Task: estimate the HSE result for Re at the Zn position (ReZn) in zinc oxide (ZnO) (charge +2, spin 3/2, about Cs symmetry, nucleus: O with 1 Re at 1.98 Å and 3 Zn at 1.99 to 2.09 Å, 1.98 Å from the atom with the most spin, mean of 2 alike).
Answer: p-orbital spin population in the atom's PAW sphere 0.074 electrons

Q: What does PBEsol on r2SCAN+rVV10 geometries give for an anatase TiO2 supercell of 16 formula units with 1 Ti replaced by Pb and 2 H added interstitially (minimum-energy configuration among those examined, symmetry C2, at zero applied stress, ideal anatase axes ordered a ≤ b) (remark: this method missed its lab check)?
A: The ion-clamped dielectric constant in the a direction is 6.50, the ion-clamped dielectric constant along b is 6.50 and the optical-frequency dielectric constant for E ∥ c is 6.09.

Q: What does HISS give for one F atom replacing one O atom in amorphous Ga-Zn oxide (Ga:Zn atomic ratio 2:1) (remark: a learned potential made the glass; not checked against measurements)?
A: The std. dev. of the charge-state transition level ε(+1/-1) over sites is 0.32 eV.

Task: estimate the r²SCAN result for interstitial S diffusion in cuprite (copper(I) oxide) (path: the lowest for long-range travel, charge 0) (remark: a rival form or path lies close; the supercell may bias an open shell's anisotropy; an unconfirmed saddle; depends on the cell's size; not checked against measurements).
Answer: migration energy at -2% biaxial strain in the (001) plane for the most favorable orientation 0.753 eV

Task: estimate the r2SCAN + T-matrix and Boltzmann transport result for N in an interstitial position (N_i) in alpha-beryllium oxide (q = -1, without phonon-carrier scattering, orientational average) (remark: this method missed its lab check on dopants that give free carriers; the defect's scattering is probably a little low).
Answer: defect density required to reduce the lattice thermal conductivity by 10% at 300 K 6.5e+18 cm^-3 and defect density required to reduce the lattice thermal conductivity by 50% at 300 K 7.4e+19 cm^-3

Task: estimate the LAK ΔSCF on r2SCAN geometries result for a Ga atom (with a share of the trapped electrons; neighbours O at 1.92, 1.93 and 1.94 Å; nearest metal Zn at 2.49 Å; 1.62 Å from the defect) at an O vacancy holding one H (charge -1; as H on metal; the missing O was bonded to 1 Ga and 2 Zn; nearest metals Ga at 1.6 Å, Zn at 1.7 Å, Zn at 2.3 Å, Zn at 3.1 Å and Zn at 3.2 Å) in amorphous 1:1:4 indium-gallium-zinc oxide (remark: not checked against measurements; a learned potential made the glass; metals trap two of the electrons, and in HSE06 such forms are almost never as stable as charge +1; without the cell's charged background, about 0.2 eV higher per unit of positive charge).
Answer: Ga 2p XPS binding energy shift vs. the mean over Ga atoms in the defect-free film -0.40 eV

Task: estimate the r²SCAN result for an O atom (bonded to 1 In and 2 Ga; 3.32 Å from the defect) at an O vacancy (charge 0; the missing O was bonded to 1 In and 2 Ga; nearest metals In at 1.5 Å, Ga at 1.8 Å, Ga at 2.5 Å, Ga at 3.0 Å and Ga at 3.6 Å) in non-crystalline In-Ga oxide of metal composition In:Ga = 1:1 (remark: not checked against measurements; a learned potential made the glass; with the core hole its sign may differ).
Answer: initial-state O 1s core-level binding energy shift relative to the O average in the defect-free film 0.17 eV and initial-state O 1s core-level shift (CLS) from the same atom's binding energy in the pristine structure -0.06 eV

Task: estimate the LAK on r2SCAN geometries result for a Zn atom (bonded to 4 O at 1.88 to 1.97 Å) in amorphous 1:4:1 indium-gallium-zinc oxide (no defects, quench #7) (remark: such values missed their lab check; a learned potential made the glass).
Answer: ⁶⁷Zn quadrupolar coupling constant C_Q 15.1 MHz

Q: What does detailed balance with unit sticking on rev-vdW-DF2 give for AlCpCl2 adsorbed on Al/Cu-terminated θ-CuAl2(101) (remark: this method missed its lab check on binding energies)?
A: The log10 of the rate constant for desorption in s⁻¹ at 200 °C is -0.1, the log10 of the rate constant for desorption in s⁻¹ at 300 °C is 2.8 and the log10 of the rate constant for desorption in s⁻¹ at 400 °C is 4.9.

Task: estimate the GGA-PBEsol result for a single Ir adatom on Si(111), with one F on each top Si atom (remark: the same calculation in r2SCAN+rVV10 missed its lab check on barriers; it lies within the top layers, so is no ordinary adatom; the saddle lies beneath the surface; an idealized termination).
Answer: Ea for hopping along the fast-diffusion direction 0.329 eV

Task: estimate the harmonic transition-state theory on r2SCAN+rVV10//rev-vdW-DF2 result for CCCHCHCO* → CCHCHCC* + O* on Rh(100) (remark: the same calculation in rev-vdW-DF2 missed its lab check on barriers).
Answer: log10 of the forward rate constant in s⁻¹ at 200 °C 0.0, log10 of the forward rate constant in s⁻¹ at 300 °C 2.2, log10 of the forward rate constant in s⁻¹ at 400 °C 3.8 and 300 °C reverse rate constant per site at unit coverages, log10(k/s⁻¹) 5.0

Task: estimate the r2SCAN on HSE06 geometries result for the La-C pair (LaAl–CO) in α-aluminum oxide (R-3c) (charge +1, spin 1/2, about C1 symmetry, nucleus: C with 1 O at 1.45 Å, 3 Al at 1.94 to 2.26 Å and 1 La at 2.38 Å, part of the defect and with the most spin) (remark: this charge is never the stable one).
Answer: atomic spin population (Voronoi partitioning) 0.593 electrons

Q: What does HISS give for a Si vacancy near the Si4O5N2/Si(001) interface (1.0 Å into the Si from interface 1, at a site bonded to 1 O + 3 Si, Fermi level at the VBM of Si, against Si) (remark: one site in one model; not checked against measurements)?
A: The E^f (q = +1) is 2.79 eV and the E^f (q = 0) is 3.49 eV.

Task: estimate the HSE result for Pd at the In position (PdIn) in indium phosphide (InP) (overall spin moment 3 μB when the defect charge is 0, 2 μB when it is -1) (remark: the spin is unsure; such values missed their lab check).
Answer: emission bandwidth at 0 K for electron capture by a center of charge 0 0.13 eV and emission linewidth at 0 K for hole capture by the -1 charge state 0.13 eV

Task: estimate the B3LYP-D4/C-PCM result for the fourth transition state in the aqueous cleavage of the Si-O bond of Si(NH2)(OH)2-OSiH3 (a cluster model of silicon oxynitride) by H2F3⁻ (3 further explicit waters, etchant at 1 mol/L, associative path; at this point: Si-O breaks).
Answer: r(Si–O_leaving) 2.387 Å and magnitude of the imaginary vibrational frequency 82 cm^-1

Task: estimate the HSE06-D3(BJ)//r2SCAN+rVV10 with a ωB97M-V cluster correction result for the etch step (*O)3Si(OH) + HCl(g) → (*O)2SiCl(OH) + *OH (HCl breaking the Si-O back bond) on amorphous SiO2 with a free OH density of 1.4 nm⁻² (scission of the 1.66 Å bond at the Si with starting Si-O bonds of 1.62, 1.63, 1.65 and 1.66 Å, in-plane cell area 1.45 nm²) (remark: r2SCAN+rVV10 missed its lab check on barriers; one patch of a glass that a learned potential made; one site of one small amorphous model; the surface is metastable, as it has a lower form).
Answer: Ea (from the adsorbed state) 0.92 eV, barrier height relative to the separated reactants 0.55 eV and reverse barrier 1.94 eV

Q: What does harmonic transition-state theory on RPBE//rev-vdW-DF2 give for the elementary step *SiH3CH3 → *SiH2CH3 + *H on Si-terminated C54-TiSi2(111) in the presence of 10.3 preadsorbed CH3 per nm² (surface cell area 1.36 nm²) (remark: the surface itself rearranges; the layer rearranges into a lower form than its reference; the layer has a lower arrangement that the search missed; the barrier may be too high, as the path starts above the reactants' lowest state; counts from the reactant's rearranged layer; may include a further rebuilding of the surface; the reactant is unbound in this method, so this means little)?
A: The log10 of the forward rate constant in s⁻¹ at 200 °C is -23.5, the log10 of the forward rate constant in s⁻¹ at 300 °C is -17.6 and the log10 of the forward rate constant in s⁻¹ at 400 °C is -13.4.

Q: What does HSE06 ΔSCF on r2SCAN+rVV10 geometries give for a Hf atom (in Cl3Hf; bonded to 3 Cl, and to As of the surface) of the adsorbed product of the step HfCl4 → HfCl3* + Cl* on bare InAs(110) (coverage 0.64 per nm²) (remark: not checked against measurements; the product may have lower forms; less sure, as electrons probably drifted into a level that the hole pulls down; less sure for a transition metal in a compound)?
A: The Hf 4f7/2 core-level shift with respect to Hf bound to 4 Cl atoms in gaseous HfCl4 is -2.34 eV.

Task: estimate the r2SCAN ΔSCF result for an O atom (neighbours Ga at 1.86 Å (which has 4 O), Ga at 1.90 Å (5 O), Ga at 1.99 Å (5 O)) in amorphous Ga-Zn oxide (Ga:Zn = 5:1) (defect-free, quenched sample 5) (remark: not checked against measurements; a learned potential made the glass).
Answer: O 1s XPS binding energy shift vs. the mean over O atoms in the defect-free film 0.25 eV

Q: What does r2SCAN ΔSCF on HSE06 geometries give for a Zr atom (bonded to 6 O at 2.01 to 2.15 Å; bonded to the added O; 3.7 Å into the amorphous ZrO2 from the SiO2/ZrO2 interface nearest the channel's lower face) at interstitial O (charge -2; 3.2 Å into the amorphous ZrO2 from the SiO2/ZrO2 interface nearest the channel's lower face) in a stack of ZrO2/SiO2 (IL)/Si(001) (remark: atoms' shifts narrowly missed their lab check; one small model of the interface; includes a wider rearrangement of the stack; without the defect, a final state kept from drawing electrons into an empty level; a final state kept from drawing electrons into an empty level)?
A: The defect-induced shift in the Zr 3d binding energy of the same atom is -0.15 eV.

Task: estimate the RPBE on r2SCAN geometries result for Cr diffusion via vacancies in vanadium aluminum carbide (V2AlC) (P63/mmc) (Al-site substitutional–vacancy pair, vacancy also on the Al site) (remark: not checked against measurements).
Answer: vacancy–solute binding energy, positive for attraction -0.04 eV

Q: What does PBE0-D3(BJ)//ωB97X-D3(BJ) give for the gas-phase dissociation YCl3(NMe3) → YCl3 + NMe3 (remark: not checked against measurements)?
A: The bond dissociation energy D_0 is 1.72 eV.

Q: What does rev-vdW-DF2 give for a bilayer of HfSSe (S-Hf-Se from the bottom) on GaSe midway between AbbA BcA and AbbA CaB stacking (site order bottom to top, uppercase = anion, coherently strained layers) (remark: not checked against measurements; sensitive to the choice of valence shells)?
A: The E − E(AbbA BcA) is 19.10 meV per unit cell and the interlayer spacing d (between the facing atomic planes) is 3.235 Å.

Q: What does harmonic transition-state theory on optB88-vdW//rev-vdW-DF2 give for the decomposition of chemisorbed or physisorbed SiI2OCH(CH3)2 to surface-bound SiIOCH(CH3)2 and I on Si/Ti-terminated Ti5Si3(0001) (remark: the same calculation in rev-vdW-DF2 missed its lab check on barriers; the program warned about an electronic state; the barrier may be far too high, as the path may not begin at the reactant's lowest pose)?
A: The log10 of the forward rate constant in s⁻¹ at 200 °C is 5.9, the log10 of the forward rate constant in s⁻¹ at 300 °C is 7.0, the log10 of the forward rate constant in s⁻¹ at 400 °C is 7.8 and the 300 °C reverse rate constant per site at unit coverages, log10(k/s⁻¹) is -5.0.